Calculated properties

| compound | space group | system | theory | remark | result |
|---|---|---|---|---|---|
| BiAs5Se6Te3 | P3m1, trigonal | - | HSE06+D3 | - | lattice constant a 3.900 Å; lattice constant c 28.68 Å; density 6.333 g/cm³; mean distance to the nearest neighbour 2.717 Å |
| HfAgZn2 | Fm-3m, cubic | - | HSE12 | - | density of states within about 0.2 eV of the Fermi level 0.383 states/eV per atom; mean Fermi velocity 6.284 10⁵ m/s; shear modulus (Hill average) 41.67 GPa; Young's modulus (Hill average) 110.8 GPa; elastic constant C11 138.3 GPa; elastic constant C12 92.94 GPa |
| Hf2VIn | P4/mmm | +0.5% biaxial strain in the (001) plane | MACE-MPA-0 (machine-learned potential) | - | energy relative to the unstrained cell 0.442 meV/atom; mean in-plane stress, positive in tension 0.710 GPa |
| Cu5AgP | P4/mmm, tetragonal | - | DFT (r2SCAN) | - | density of states within about 0.2 eV of the Fermi level 0.315 states/eV per atom |
| NaLaTi2O6 | P4/mmm, tetragonal | biaxially strained by +1% in the (100) plane | DFT (r2SCAN) | - | lattice constant c 7.905 Å; density 4.951 g/cm³; mean distance to the nearest neighbour 2.094 Å; shortest distance from La to its first shell of neighbours 2.666 Å; longest distance from La to its first shell of neighbours 2.739 Å; strain normal to the (100) plane -0.631 % |
| Rb2CsRhF6 | Fm-3m, cubic | - | BLYP | doubtful: it includes the strain energy of another functional's geometry | formation energy -2.52 eV per atom |
| MoW | P4/nmm, tetragonal | - | EAM (force field) | - | volume 15.8 Å³ per atom |
| Sr2HfH8 | C2/m, monoclinic | - | MACE-MPA-0 (machine-learned potential) | - | formation energy -0.32 eV per atom |
| MnCr5 | Cmmm, orthorhombic | - | DFT-PBEsol | - | spin polarisation near the Fermi level 11.18 % |
| Mn2SnSe4 | I-42m, tetragonal | - | PET-OMat-S (machine-learned potential) | doubtful: it relaxed to a cell whose proportions differ from the given one's by over 8%; without LO-TO splitting | highest zone-center phonon frequency 214 cm⁻¹ |
| Nb4Mo3Ru2 | P-3m1 | - | DFT (r2SCAN) | - | density of states within about 0.2 eV of the Fermi level 0.589 states/eV per atom |
| CoCl2 | - | nanosheet | DFT-PBEsol | doubtful | work function 5.95 eV |
| IrCoNi2Al4 | Cm, monoclinic | - | DFT-PBEsol | - | volume 12.1 Å³ per atom |
| ZnGaNO | Pca21 | - | PBE0 | doubtful: the result may have an error that comes from the set-up or the analysis | onset of strong absorption (10 per μm) 3.678 eV |
| Nb2Ge | I4/mmm, tetragonal | - | DFT-PBEsol | - | density of states within about 0.2 eV of the Fermi level 0.554 states/eV per atom; mean Fermi velocity 4.568 10⁵ m/s; shear modulus (Hill average) 90.42 GPa; Young's modulus (Hill average) 233.2 GPa; elastic constant C11 283.9 GPa; elastic constant C12 137.3 GPa |
| KHCl2 | R-3m, rhombohedral | - | DFT-PBEsol | - | shear modulus (Hill average) 2.13 GPa; Young's modulus (Hill average) 6.04 GPa; elastic constant C11 14.11 GPa; elastic constant C12 9.28 GPa; elastic constant C13 10.67 GPa |